DFT results

Q: What does r2SCAN meta-GGA give for an ordered alloy with Ta substituting for 1 of 16 Mo atoms in Mo (Im-3m) (Mo15Ta (Pm-3m), neutral cell, [100] uniaxial tension with lateral and shear stresses relaxed)?
A: The [010] lateral strain at a longitudinal tensile strain of 13.4% is -3.5 %, the [010] lateral strain at a longitudinal tensile strain of 15% is -4.1 % and the [010] lateral strain at a longitudinal tensile strain of 17.5% is -5.0 %.

Q: What does r2SCAN meta-GGA give for an ordered alloy with In on 1 of 16 Cu sites in Cu (Fm-3m) (neutral Cu15In cell of symmetry Im-3m, in tension along [110], other stresses relaxed)?
A: The lateral strain ε_lat normal to the plane containing the load axis and [001] at 1% longitudinal tensile strain is 0.2 %, the lateral strain ε_lat normal to the plane containing the load axis and [001] at 2.5% longitudinal tensile strain is 0.4 %, the lateral strain ε_lat normal to the plane containing the load axis and [001] at 5% longitudinal tensile strain is 1.1 %, the lateral strain ε_lat normal to the plane containing the load axis and [001] at 6.2% longitudinal tensile strain is 1.5 %, the lateral strain ε_lat normal to the plane containing the load axis and [001] at 7.5% longitudinal tensile strain is 2.0 % and the lateral strain ε_lat normal to the plane containing the load axis and [001] at 10% longitudinal tensile strain is 3.8 %.

Task: estimate the r2SCAN meta-GGA result for SiO2 (P41212) (α-cristobalite structure, in tension along [100], other stresses relaxed).
Answer: lateral strain ε_lat normal to the plane containing the load axis and [010] at 17.5% longitudinal tensile strain -5.9 %, lateral strain ε_lat normal to the plane containing the load axis and [010] at 20% longitudinal tensile strain -7.9 %, lateral strain ε_lat normal to the plane containing the load axis and [010] at 22.5% longitudinal tensile strain -9.9 %, lateral strain ε_lat normal to the plane containing the load axis and [010] at 25% longitudinal tensile strain -11.9 %, lateral strain ε_lat normal to the plane containing the load axis and [010] at 27.5% longitudinal tensile strain -13.8 % and lateral strain ε_lat normal to the plane containing the load axis and [010] at 30% longitudinal tensile strain -15.7 %

Q: What does r2SCAN meta-GGA give for an ordered alloy with Bi on 1 of 16 Ge sites in Ge (Fd-3m) (neutral Ge15Bi cell of symmetry F-43m, in tension along [111], other stresses relaxed)?
A: The [1-10] lateral strain at a longitudinal tensile strain of 11.9% is -1.9 %.

Task: estimate the r2SCAN meta-GGA result for SiC (F-43m) (compressive loading in the [100] direction, uniaxial stress state).
Answer: lateral strain ε_lat normal to the plane containing the load axis and [010] at 12% longitudinal compressive strain 3.8 %, lateral strain ε_lat normal to the plane containing the load axis and [010] at 14% longitudinal compressive strain 4.5 %, lateral strain ε_lat normal to the plane containing the load axis and [010] at 16% longitudinal compressive strain 5.3 %, lateral strain ε_lat normal to the plane containing the load axis and [010] at 18% longitudinal compressive strain 6.0 %, lateral strain ε_lat normal to the plane containing the load axis and [010] at 20% longitudinal compressive strain 6.8 % and lateral strain ε_lat normal to the plane containing the load axis and [010] at 22% longitudinal compressive strain 7.6 %

Q: What does r2SCAN meta-GGA give for V2AlC (P63/mmc) (MAX-phase structure, in tension along [10-10], other stresses relaxed)?
A: The [-12-10] lateral strain at a longitudinal tensile strain of 1% is -0.2 %, the [-12-10] lateral strain at a longitudinal tensile strain of 2.5% is -0.4 %, the [-12-10] lateral strain at a longitudinal tensile strain of 5% is -0.7 %, the [-12-10] lateral strain at a longitudinal tensile strain of 7.5% is -1.0 %, the [-12-10] lateral strain at a longitudinal tensile strain of 10% is -1.1 % and the [-12-10] lateral strain at a longitudinal tensile strain of 12.5% is -1.2 %.

Q: What does r2SCAN meta-GGA give for Pd (Fm-3m) (tensile axis ∥ [100], all other σ_ij = 0) (remark: a lower, probably false magnetic state was set aside)?
A: The lateral strain ε_lat normal to the plane containing the load axis and [010] at 1% longitudinal tensile strain is -0.4 %, the lateral strain ε_lat normal to the plane containing the load axis and [010] at 2.5% longitudinal tensile strain is -1.0 % and the lateral strain ε_lat normal to the plane containing the load axis and [010] at 5% longitudinal tensile strain is -2.0 %.

Task: estimate the r2SCAN meta-GGA result for RuSi (Pm-3m) (under a constant hydrostatic tension of 2 GPa, in tension along [111], other stresses relaxed, stress and strain counted from the hydrostatic state) (remark: past the first instability in r2SCAN).
Answer: lateral strain ε_lat normal to the plane containing the load axis and [1-10] at 22.5% longitudinal tensile strain -5.6 %, lateral strain ε_lat normal to the plane containing the load axis and [1-10] at 25% longitudinal tensile strain -6.2 %, lateral strain ε_lat normal to the plane containing the load axis and [1-10] at 27.5% longitudinal tensile strain -6.7 %, lateral strain ε_lat normal to the plane containing the load axis and [1-10] at 30% longitudinal tensile strain -7.2 % and lateral strain ε_lat normal to the plane containing the load axis and [1-10] at 32.5% longitudinal tensile strain -7.7 %

Task: estimate the r2SCAN meta-GGA result for TiB2 (P6/mmm) (AlB2 structure, under uniaxial tensile stress along [2-1-10]).
Answer: lateral strain ε_lat normal to the plane containing the load axis and [0001] at 1% longitudinal tensile strain -0.1 %, lateral strain ε_lat normal to the plane containing the load axis and [0001] at 2.5% longitudinal tensile strain -0.2 %, lateral strain ε_lat normal to the plane containing the load axis and [0001] at 5% longitudinal tensile strain -0.3 %, lateral strain ε_lat normal to the plane containing the load axis and [0001] at 7.5% longitudinal tensile strain -0.4 %, lateral strain ε_lat normal to the plane containing the load axis and [0001] at 10% longitudinal tensile strain -0.5 % and lateral strain ε_lat normal to the plane containing the load axis and [0001] at 12.5% longitudinal tensile strain -0.5 %

Task: estimate the r2SCAN meta-GGA result for Ti2AlN (P63/mmc) (MAX-phase structure, in tension along [0001], other stresses relaxed).
Answer: lateral strain ε_lat normal to the plane containing the load axis and [2-1-10] at 15% longitudinal tensile strain -1.9 %, lateral strain ε_lat normal to the plane containing the load axis and [2-1-10] at 17.5% longitudinal tensile strain -2.0 %, lateral strain ε_lat normal to the plane containing the load axis and [2-1-10] at 20% longitudinal tensile strain -2.1 %, lateral strain ε_lat normal to the plane containing the load axis and [2-1-10] at 22.5% longitudinal tensile strain -2.1 % and lateral strain ε_lat normal to the plane containing the load axis and [2-1-10] at 25% longitudinal tensile strain -2.2 %

Task: estimate the r2SCAN meta-GGA result for BeTe (F-43m) (in tension along [100], other stresses relaxed) (remark: past the first instability in r2SCAN).
Answer: [010] lateral strain at a longitudinal tensile strain of 30% -3.6 %, [010] lateral strain at a longitudinal tensile strain of 32.5% -3.6 %, [010] lateral strain at a longitudinal tensile strain of 35% -3.5 %, [010] lateral strain at a longitudinal tensile strain of 37.5% -3.5 %, [010] lateral strain at a longitudinal tensile strain of 40% -3.3 % and [010] lateral strain at a longitudinal tensile strain of 42.5% -3.2 %

Q: What does r2SCAN meta-GGA give for FeAl (Pm-3m) (tensile axis ∥ [100], all other σ_ij = 0) (remark: a lower, probably false magnetic state was set aside; run without spin, though a magnetic state lies lower at the highest stress)?
A: The [010] lateral strain at a longitudinal tensile strain of 1% is -0.3 %, the [010] lateral strain at a longitudinal tensile strain of 2.5% is -0.8 % and the [010] lateral strain at a longitudinal tensile strain of 5% is -1.6 %.

Q: What does r2SCAN meta-GGA give for GaSb (F-43m) (tensile axis ∥ [100], all other σ_ij = 0)?
A: The lateral strain ε_lat normal to the plane containing the load axis and [010] at 1% longitudinal tensile strain is -0.3 %, the lateral strain ε_lat normal to the plane containing the load axis and [010] at 2.5% longitudinal tensile strain is -0.7 %, the lateral strain ε_lat normal to the plane containing the load axis and [010] at 5% longitudinal tensile strain is -1.3 %, the lateral strain ε_lat normal to the plane containing the load axis and [010] at 7.5% longitudinal tensile strain is -1.9 %, the lateral strain ε_lat normal to the plane containing the load axis and [010] at 10% longitudinal tensile strain is -2.4 % and the lateral strain ε_lat normal to the plane containing the load axis and [010] at 12.5% longitudinal tensile strain is -2.8 %.

Task: estimate the r2SCAN meta-GGA result for InN (P63mc) (wurtzite structure, in tension along [2-1-10], other stresses relaxed).
Answer: [0001] lateral strain at a longitudinal tensile strain of 1% -0.2 %, [0001] lateral strain at a longitudinal tensile strain of 2.5% -0.6 %, [0001] lateral strain at a longitudinal tensile strain of 5% -1.3 %, [0001] lateral strain at a longitudinal tensile strain of 7.5% -2.0 %, [0001] lateral strain at a longitudinal tensile strain of 10% -2.7 % and [0001] lateral strain at a longitudinal tensile strain of 12.5% -3.5 %

Q: What does r2SCAN meta-GGA give for NbAl3 (I4/mmm) (D022 lattice held at a constant hydrostatic tension of 2 GPa and strained in tension along [100], other stresses relaxed, stress and strain counted from the hydrostatically loaded state) (remark: past the first instability in r2SCAN)?
A: The lateral strain ε_lat normal to the plane containing the load axis and [010] at 15% longitudinal tensile strain is 0.0 %, the lateral strain ε_lat normal to the plane containing the load axis and [010] at 15.7% longitudinal tensile strain is 0.3 %, the lateral strain ε_lat normal to the plane containing the load axis and [010] at 16.2% longitudinal tensile strain is 0.5 %, the lateral strain ε_lat normal to the plane containing the load axis and [010] at 16.9% longitudinal tensile strain is 0.7 % and the lateral strain ε_lat normal to the plane containing the load axis and [010] at 17.5% longitudinal tensile strain is 1.4 %.

Task: estimate the r2SCAN meta-GGA result for HfSi2 (Cmcm) (C49 structure, axes c < a < b, in tension along [001], other stresses relaxed) (remark: past the first instability in r2SCAN).
Answer: [100] lateral strain at a longitudinal tensile strain of 26.2% -6.3 %

Task: estimate the r2SCAN meta-GGA result for TiO2 (P4_2/mnm) (rutile-type, pulled along [100] with all other stress components at zero) (remark: past the first instability in r2SCAN).
Answer: lateral strain ε_lat normal to the plane containing the load axis and [010] at 17.5% longitudinal tensile strain -2.6 %, lateral strain ε_lat normal to the plane containing the load axis and [010] at 20% longitudinal tensile strain -2.8 %, lateral strain ε_lat normal to the plane containing the load axis and [010] at 22.5% longitudinal tensile strain -3.1 %, lateral strain ε_lat normal to the plane containing the load axis and [010] at 25% longitudinal tensile strain -3.3 %, lateral strain ε_lat normal to the plane containing the load axis and [010] at 27.5% longitudinal tensile strain -3.4 % and lateral strain ε_lat normal to the plane containing the load axis and [010] at 30% longitudinal tensile strain -3.6 %

Task: estimate the r2SCAN+rVV10 result for P (Cmce) (black-phosphorus type, lattice parameters a < c < b, tensile strain along [001] with other stresses relaxed).
Answer: [100] lateral strain at a longitudinal tensile strain of 30% -2.3 % and [100] lateral strain at a longitudinal tensile strain of 32.5% -2.3 %

Q: What does r2SCAN meta-GGA give for CdTe (F-43m) (compressive loading in the [111] direction, uniaxial stress state)?
A: The lateral strain ε_lat normal to the plane containing the load axis and [1-10] at 24% longitudinal compressive strain is 7.1 %.

Task: estimate the r2SCAN meta-GGA result for RhAl (Pm-3m) (tensile axis ∥ [100], all other σ_ij = 0).
Answer: [010] lateral strain at a longitudinal tensile strain of 1% -0.3 %, [010] lateral strain at a longitudinal tensile strain of 2.5% -0.8 %, [010] lateral strain at a longitudinal tensile strain of 5% -1.7 %, [010] lateral strain at a longitudinal tensile strain of 7.5% -2.5 %, [010] lateral strain at a longitudinal tensile strain of 10% -3.2 % and [010] lateral strain at a longitudinal tensile strain of 12.5% -3.9 %

Task: estimate the r2SCAN meta-GGA result for CdS (F-43m) (tensile axis ∥ [100], all other σ_ij = 0) (remark: past the first instability in r2SCAN).
Answer: lateral strain ε_lat normal to the plane containing the load axis and [010] at 40% longitudinal tensile strain -11.5 %, lateral strain ε_lat normal to the plane containing the load axis and [010] at 42.5% longitudinal tensile strain -11.8 %, lateral strain ε_lat normal to the plane containing the load axis and [010] at 45% longitudinal tensile strain -12.1 %, lateral strain ε_lat normal to the plane containing the load axis and [010] at 47.5% longitudinal tensile strain -12.4 %, lateral strain ε_lat normal to the plane containing the load axis and [010] at 50% longitudinal tensile strain -12.9 % and lateral strain ε_lat normal to the plane containing the load axis and [010] at 52.5% longitudinal tensile strain -13.6 %

Q: What does r2SCAN meta-GGA give for ZnTe (F-43m) (tensile axis ∥ [100], all other σ_ij = 0)?
A: The [010] lateral strain at a longitudinal tensile strain of 15% is -4.1 %, the [010] lateral strain at a longitudinal tensile strain of 17.5% is -4.6 %, the [010] lateral strain at a longitudinal tensile strain of 20% is -5.0 %, the [010] lateral strain at a longitudinal tensile strain of 22.5% is -5.4 %, the [010] lateral strain at a longitudinal tensile strain of 25% is -5.7 % and the [010] lateral strain at a longitudinal tensile strain of 27.5% is -6.0 %.